Calculated properties

Compound; System; Theory; Remark; Gallium-71 quadrupolar coupling C_Q [MHz]
amorphous InGaZnO4 (cooled at 270 K/ps); Ga atom (bonded to 4 O at 1.80 to 1.89 Å) (the higher in coupling of 2 such), defect-free, quenched sample 2; LAK on r2SCAN geometries; "such values missed their lab check; a learned potential made the glass"; 19.1